## Ba4AgAu2 (space group Pnma)
r2SCAN meta-GGA results
formation energy from the elements: -0.52 eV atom⁻¹

## CeFe4B4 (space group P42/n)
r2SCAN meta-GGA results
formation energy from the elements: -0.31 eV atom⁻¹

## Ru2ZnSi2 (space group P4/mbm, #127)
r2SCAN meta-GGA results
formation energy from the elements: -0.43 eV atom⁻¹

## Ba3SiN3H (space group Cmce, #64)
r2SCAN meta-GGA results
formation energy from the elements: -1.03 eV atom⁻¹